{"formula": "FePO4 (ferric phosphate)", "sg": "C2", "experiment": "FePO4 (phase not stated): formation enthalpy -1297.5 kJ/mol (298 K)", "xc": "r2SCAN", "remark": "doubtful: it includes the strain energy of another functional's geometry", "formation energy per atom [eV per atom]": -2.02}
{"formula": "Ta4Fe2B", "sg": "Fd-3m", "xc": "PBE", "formation energy per atom [eV per atom]": -0.26}